[DFT-PBEsol] Mn (Im-3m, no. 229): c44 = 132.9 GPa, νH = 0.401; vs experiment: Mn (I-43m): Poisson's ratio 0.24 (polycrystal, derived from measured elastic moduli)
[DFT-r2SCAN] Si2 Ti1 Zr1 (Pmmm, no. 47), at 8 GPa: first-shell Ti bond distance (max.) = 2.864 Å, relative volume variation = -5.755 %